r2SCAN run on MgYZn5 [Pnma] finished: PDOS(E_F) of yttrium 4d orbitals per eV per atom of Y = 1.07, PDOS(E_F) of zinc 3d orbitals per eV per atom of Zn = 0.009
r2SCAN run on AlCr2Mn [Immm] finished: Cr 3d orbital occupancy per atom = 5.0, occupied Cr 3d band centre relative to E_F = -2.60 eV, Mn 3d orbital occupancy per atom = 5.7, occupied Mn 3d band centre relative to E_F = -3.29 eV, Al 3p orbital occupancy per atom = 2.7, occupied Al 3p band centre relative to E_F = -3.60 eV
r2SCAN run on Ca4Ce3N8Np [R-3m] finished: density-of-states mass of conduction electrons = 13 m₀, electron effective density of states (Nc) at room temperature = 1.2e+21 cm⁻³, energy offset of the next same-spin conduction band = 0.01 eV, hole effective mass m_h* = 21 m₀, density of states effective mass of holes = 11 m₀, valence-band effective DOS at room temperature = 9.4e+20 cm⁻³
HSE06 run on O4PtRu [Cmmm] finished: computed band gap = 1.43 eV
r2SCAN run on Ag3MgSr2 [Cm] finished: EFG V_zz (Mg) = 0.48 ×10²¹ V/m², asymmetry parameter of the electric field gradient at Mg = 0.09, modulus of the magnesium nuclear quadrupole coupling e²Qq/h = 2.30 MHz, position of the highest-frequency peak in the magnesium NQR spectrum = 0.690 MHz
r2SCAN run on antiperovskite BiCa3N [Pm-3m] finished: Ca–N nearest-neighbor distance = 2.44 Å, Ca–Bi nearest-neighbor distance = 3.45 Å
r2SCAN run on CaNi4P4Y [P4/mmm] finished: heat of formation = -1.01 eV atom⁻¹
r2SCAN run on Ga6Sm [P4/nbm] (remark: 4f levels left out) finished: computed band gap = 0.00 eV
r2SCAN shifted to the HSE06 gap run on O3PdSr [Pnma] finished: refractive index in the long-wavelength limit = 3.76, electronic contribution to the dielectric constant = 14.2, refractive index n (λ = 589 nm) = 4.54, long-wavelength refractive-index anisotropy = 0.033, birefringence value (Δn) at λ = 589 nm = 0.111, lowest photon energy with direct absorption coefficient α_dir ≥ 1 μm⁻¹ = 1.33 eV
r2SCAN run on CLa3Tl [Pm-3m] finished: EFG V_zz (La) = -32.8 ×10²¹ V/m², asymmetry parameter of the electric field gradient at La = 0.00, modulus of the lanthanum nuclear quadrupole coupling e²Qq/h = 163 MHz, position of the highest-frequency peak in the lanthanum NQR spectrum = 35.0 MHz, EFG V_zz (Tl) = 0.00 ×10²¹ V/m², EFG V_zz (C) = 0.00 ×10²¹ V/m²
r2SCAN run on Mg2ZnSe2S [Cmc21] finished: ⟨V_Bader⟩(Mg) = 6.7 Å³, ⟨V_Bader⟩(Zn) = 14.1 Å³, ⟨V_Bader⟩(Se) = 41.1 Å³, ⟨V_Bader⟩(S) = 33.5 Å³
r2SCAN run on Pd2SnGe [P21/m] finished: unscreened free-electron (Drude) plasma energy = 5.09 eV, unscreened plasma energy (minimum over polarisation directions) = 4.55 eV, lowest-energy plasmon = 15.96 eV, −ε_1/ε_2 at 633 nm = 0.16, solar absorptance of an opaque sample = 39 %, daylight transmittance of a 10 nm film = 22 %
r2SCAN+rVV10 run on Rb2YAcS4 [P2/m] finished: energy separation between the two highest valence bands = 0.00 eV
r2SCAN+rVV10 run on MoS2Te2W [P-6m2] finished: W–S nearest-neighbor distance = 2.45 Å, Mo–Te nearest-neighbor distance = 2.69 Å
r2SCAN run on NbTiV [P4/nmm] finished: EFG V_zz (Ti) = -1.66 ×10²¹ V/m², asymmetry parameter of the electric field gradient at Ti = 0.00, modulus of the titanium nuclear quadrupole coupling e²Qq/h = 9.90 MHz, position of the highest-frequency peak in the titanium NQR spectrum = 2.12 MHz, EFG V_zz (Nb) = -0.23 ×10²¹ V/m², asymmetry parameter of the electric field gradient at Nb = 0.00
r2SCAN+rVV10 run on Br2CdCsI [P21/m] finished: mean atoms-in-molecules (AIM) charge on Cs = 0.83 e, mean atoms-in-molecules (AIM) charge on Cd = 0.97 e, mean atoms-in-molecules (AIM) charge on I = -0.56 e, mean atoms-in-molecules (AIM) charge on Br = -0.62 e
r2SCAN run on Fe2Pt [Fd-3m] finished: mean atoms-in-molecules (AIM) charge on Fe = 0.37 e, mean atoms-in-molecules (AIM) charge on Pt = -0.74 e
r2SCAN+rVV10 run on MoS8Ta4 [P-3m1] finished: degree of spin polarization of the current = 18 %
r2SCAN run on ScAsO4·H2O [P-1] finished: electron effective mass m* = 2.40 m₀
r2SCAN run on Ca3Ni2P3 [Cmcm] finished: N(E_F) = 0.45 per eV per atom
r2SCAN+rVV10 run on CsSbTl [P-1] finished: heat of formation = -0.39 eV atom⁻¹
r2SCAN+U+rVV10 run on AgCoF6 [P-1] finished: bulk modulus B = 38 GPa
r2SCAN+rVV10 run on PrRb3S6Tb2 [C2/m] finished: heat of formation = -2.15 eV atom⁻¹
r2SCAN run on IrPdRhS4 [Imma] finished: bulk modulus B = 128 GPa
r2SCAN run on BaCuO6Se2 [Pmn21] finished: C44 = 25.6 GPa, C55 = 25.0 GPa, C66 = 23.5 GPa
r2SCAN run on O2Se2SnSr2 [C2/m] finished: electron effective mass along [010] = 0.64 m₀, electron effective mass along a direction 15° from [001] = 1.4 m₀, electron effective mass at 15° from the normal to the bc plane = 2.7 m₀
r2SCAN+rVV10 run on Ba2S2Se2Sn [P21/m] finished: C46 = -2.7 GPa
r2SCAN run on Li2SbAsS4 [Imma] finished: electron effective mass m* = 0.37 m₀
r2SCAN+rVV10 run on PaRb4Sc3Se8 [R-3m] finished: N(E_F) = 0.58 per eV per atom
r2SCAN+rVV10 shifted to the HSE06 gap run on Cs3BaGe2Cl9 [P-3m1] finished: n_o(589 nm) = 1.99, n (E ∥ c, λ = 589 nm) = 1.98
r2SCAN run on O3PdSr2 [Immm] finished: C44 = 71.8 GPa, C55 = 43.1 GPa, C66 = 39.9 GPa
r2SCAN+rVV10 run on CuO5S2 [C2/c] finished: ratio of bulk to shear moduli (K/G) = 2.39, longitudinal speed of sound = 3.33 km s⁻¹, transverse wave speed c_T = 1.73 km s⁻¹, average elastic wave velocity v_m = 1.93 km s⁻¹, θ_D = 242 K, minimum phonon thermal conductivity = 0.67 W m⁻¹ K⁻¹